cristobalite-type BPO4 (space group I-4), pressure: 3 GPa by PBEsol (remark: doubtful) -> lattice thermal conductivity κL along c at 300 K 51.93 W/(m K)